Compound & Space group & System & Method & Remark & Nearest-neighbour distance d$_{NN}$ of Li (neighbour: P), charge 0 [angstrom] & Li displacement from the ideal lattice site, charge state 0 [angstrom] \\
\hline
ordered In$_{0.25}$Al$_{0.75}$P & P$\bar{4}$3m & Li dopant on an In site (Li$_{\mathrm{In}}$), alloy with ordered site occupancies & DFT-r2SCAN & this charge state isn't settled & 2.39 & 0.06 \\